At the LAK level, Ge2C (P21) shows a N(E) within ~0.4 eV of E<sub>F</sub> of 0.057 states/eV per atom. According to DFT-PBEsol, N substituting for O in Ba3InO (Pm-3m) (12.5% N) has a N(E) within ~0.4 eV of E<sub>F</sub> of 0.775 states/eV per atom. According to MACE-MPA-0 (machine-learned potential), Ag substituting for In in ZnIn2 (Fm-3m) (1 in 16) has a substitutional energy of 0.06 eV. At the DFT (LDA) level, a neutral N interstitial in LaMnAl3 (Pm-3m) (40-atom cell) shows a N(E) within ~0.4 eV of E<sub>F</sub> of 0.351 states/eV per atom. According to DFT-PBEsol, NaTePO<sub>5</sub> (No. 2) has an E<sub>f</sub> of -1.90 eV per atom. At the SG4 level, substitutional titanium on the scandium site in Au<sub>2</sub>IrSc (No. 123) (on 1 of 8 sublattice sites) shows a N(E) within ~0.4 eV of E<sub>F</sub> of 0.285 states/eV per atom. At the hybrid DFT (HSE06) level, a neutral vacant platinum site (site 2 of 4) in Pt<sub>7</sub>ScCa<sub>2</sub>P<sub>3</sub> (No. 119) (relative to the pure elements, supercell of 26 atoms) (remark: doubtful: it includes the strain energy of another functional's geometry) shows an energy of formation of 2.04 eV. At the hybrid DFT (HSE06) level, Se substituting for P (site 3 of 3) in La2Ni4GeP3 (Cmm2) (1 in 9) shows a N(E) within ~0.4 eV of E<sub>F</sub> of 0.313 states/eV per atom. At the PET-OMat-S (machine-learned potential) level, the (010) surface of TiV6Mo5 (Cmmm) (12.9 Å film) shows a surface energy of 2.55 J m-2. According to HSEsol, a (110) slab of PdSc (No. 63) (t<sub>film</sub> = 9.4 Å) has a N(E) within ~0.2 eV of E<sub>F</sub> of 0.630 states/eV per atom. At the r²SCAN+D3(BJ) level, substitutional iodine on the tellurium site (site 2 of 3) in ordered W<sub>0.25</sub>Mo<sub>0.75</sub>Se<sub>1.25</sub>Te<sub>0.75</sub> (No. 6) (on 1 of 6 sublattice sites) shows a substitutional energy of 1.00 eV. At the hybrid DFT (HSE06) level, a neutral vacant oxygen site (next to 1 Sb and 2 V) in SbVO<sub>4</sub> (No. 109) (24-atom supercell) shows a theoretical widest band gap in the vicinity of the Fermi level of 1.978 eV, a theoretical occupied-unoccupied gap of 1.978 eV, a net spin magnetization integrated over the cell of 8 μB and a largest single-site spin moment (m<sub>max</sub>) of 1.647 μB.